Computed values

r2SCAN with HSE06 band edges run on zinc blende GeSi, Na atom occupying a Ge lattice site (Na_Ge) (remark: not converged with the cell's size) finished: zero phonon line (hole capture at charge -2) = 0.78 eV
HSE06 run on β-Ga2O3 (C2/m), Re on Ga's site, on the 4i site with 6 O neighbours at a mean 2.00 Å finished: zero phonon line (electron capture at charge +2) = 2.45 eV, relaxation energy (electron capture at charge +2) = 1.03 eV, mean phonon energy (electron capture at charge +2) = 85 meV, lower bound on the Huang Rhys factor (electron capture at charge +2) = 12.0, classical barrier to nonradiative capture (electron capture at charge +2) = 0.49 eV, emission peak if radiative (electron capture at charge +2) = 1.42 eV